First-principles data

With r²SCAN+rVV10, we obtain for a WP₂(010) [Cmc2₁]/BaMg₂P₂(101̄1) [P3̄m1] junction, coincidence cell 2 a shortest nearest-neighbor distance across the interface of 2.21 Å and an interface dipole barrier of 1.58 eV.
With r²SCAN+rVV10 with HSE06 band edges, we obtain for Y₃Ge₄(001) [Cmcm] on TlInSe₂(100) [I4/mcm] (remark: this method failed a lab check: a barrier's change between two metals on one substrate) an n-type SBH of -0.239 eV and a p-type SBH of 1.19 eV.
Calculations on P63/mmc Os(0001) on Fd-3m MgAl2O4(111), fit 2 with r²SCAN+rVV10 yield a shortest nearest-neighbor distance across the interface of 2.21 Å and an interface dipole barrier of 4.71 eV.
With r²SCAN+rVV10 with HSE06 band edges, we obtain for MgO(100) [Fm3̄m] deposited on GeTe(100) [Fm3̄m] a VBM of the film relative to the substrate of -1.94 eV and a CBM of the film relative to the substrate of 4.47 eV.
With r²SCAN+rVV10, we obtain for an Ag(110) [Fm3̄m]/Sr₂Nb₂O₇(010) [Cmc2₁] junction a shortest nearest-neighbor distance across the interface of 2.29 Å and an interface dipole barrier of 0.499 eV.
Calculations on LiBr(110) [Fm3̄m] deposited on TmNiSb(110) [F4̄3m] with r²SCAN+rVV10 with HSE06 band edges (remark: 4f levels left out) yield a VBM of the film relative to the substrate of -4.22 eV and a CBM of the film relative to the substrate of 1.53 eV.
With r²SCAN+rVV10, we obtain for a Mg(0001) [P6₃/mmc]/Ni₂B(110) [I4/mcm] junction an ideal work of separation of 3.02 J m-2, a shortest nearest-neighbor distance across the interface of 2.42 Å and a junction contact potential of -0.890 eV.
Calculations on Ca₃SnO(110) [Pm3̄m] deposited on BeS(110) [F4̄3m] with r²SCAN+rVV10 with HSE06 band edges yield a VBM of the film relative to the substrate of 4.00 eV and a CBM of the film relative to the substrate of 0.165 eV.
With r²SCAN+rVV10, we obtain for a HfRu(100) [Pm3̄m]/Al₂O₃(100) [C2/m] junction (remark: this method failed a lab check: work of separation) an ideal work of separation of 1.25 J m-2.
With r²SCAN+rVV10, we obtain for Pm-3m BaNbO3(100) on Cmcm ZrSi2(010) an ideal work of separation of 2.46 J m-2 and a shortest nearest-neighbor distance across the interface of 2.17 Å.
Calculations on P-43n Ag3PO4(110) on Fd-3m CoCr2O4(110) with r²SCAN+rVV10 yield an ideal work of separation of 1.20 J m-2, a shortest nearest-neighbor distance across the interface of 1.88 Å and an interface dipole barrier of 0.591 eV.
With r²SCAN+rVV10, we obtain for a Pt(100) [Fm3̄m]/LaS(100) [Fm3̄m] junction an ideal work of separation of 3.19 J m-2, a shortest nearest-neighbor distance across the interface of 2.68 Å and a junction contact potential of 3.76 eV.
Calculations on R-3m CdCN2(11-20) on Pnma GeSe(100) with r²SCAN+rVV10 yield an ideal work of separation of 0.438 J m-2, a shortest nearest-neighbor distance across the interface of 2.69 Å and an interface dipole barrier of 0.0951 eV.
With r²SCAN+rVV10, we obtain for Pd(111) on W₂C(111) (ζ-Fe2N structure) an ideal work of separation of 3.98 J m-2, a work of adhesion (lesser of the work of separation and twice the metal surface energy) of 3.78 J m-2, a Young's contact angle of 0 ° and an interfacial distance of 1.66 Å.
With r²SCAN+rVV10, we obtain for a SrCaGe(100) [Pnma]/Al₂O₃(011̄2) [R3̄c] junction, coincidence cell 2 an ideal work of separation of 1.05 J m-2, a shortest nearest-neighbor distance across the interface of 2.34 Å and an interface dipole barrier of -0.967 eV.
With r²SCAN+rVV10, we obtain for a VN(100) [Fm3̄m]/BiInO₃(010) [Pna2₁] junction, coincidence cell 3 a shortest nearest-neighbor distance across the interface of 1.97 Å and an interface dipole barrier of -0.557 eV.
With r²SCAN+rVV10, we obtain for a BaTiO₃(010) [Amm2]/GdTaO₄(001) [P2/c] junction an ideal work of separation of 1.68 J m-2, a shortest nearest-neighbor distance across the interface of 1.98 Å and an interface dipole barrier of -1.42 eV.
With r²SCAN+rVV10, we obtain for P63/mmc Mg(0001) on C2/m TaAs2(10-1), fit 3 an ideal work of separation of 1.36 J m-2, a shortest nearest-neighbor distance across the interface of 2.52 Å and a junction contact potential of -1.21 eV.
Calculations on a Nb₃B₄(001) [Immm]/ZrRh₃(110) [Pm3̄m] junction with r²SCAN+rVV10 yield an ideal work of separation of 4.98 J m-2, a shortest nearest-neighbor distance across the interface of 2.26 Å and a junction contact potential of -0.605 eV.
Calculations on R-3m Sb(0001) on I41/a CaWO4(001) with r²SCAN+rVV10 with HSE06 band edges (remark: this method failed a lab check: a barrier's change between two metals on one substrate) yield an n-type SBH of 1.54 eV and a p-type SBH of 4.05 eV.
Calculations on the interface of AlAs₁₋ₓSbₓ (x = 0.375) with Al₀.₁₈₇₅Ga₀.₈₁₂₅As₀.₄₃₇₅Sb₀.₅₆₂₅, pseudomorphic on InP(001) with HSE06 + spin-orbit coupling yield a CBM of the second layer relative to the first layer of -0.0727 eV, a VBM of the first layer relative to the second layer of -0.487 eV, a calculated band gap E_g of the first layer of 1.52 eV and a calculated band gap E_g of the second layer of 0.962 eV.
Calculations on a Gd₂Sn₂O₇(110) [Fd3̄m]/Sc₂S₃(001) [Fddd] junction with r²SCAN+rVV10 yield an ideal work of separation of 0.899 J m-2, a shortest nearest-neighbor distance across the interface of 2.04 Å and an interface dipole barrier of -0.941 eV.
Calculations on a ZrO₂(110) [P2₁/c]/NbBO₄(110) [I4₁/amd] junction with r²SCAN+rVV10 yield an ideal work of separation of 1.18 J m-2, a shortest nearest-neighbor distance across the interface of 1.77 Å and an interface dipole barrier of -0.894 eV.
Calculations on the InGaAs₂(001)–Cu interface with r²SCAN with HSE06 band edges (remark: this method failed a lab check: a barrier's change between two contacts on one III–V crystal; this method failed a lab check: a barrier's change between two nitrides or other such compounds on Si or Ge) yield an n-type SBH of 0.00140 eV and a p-type SBH of 0.518 eV.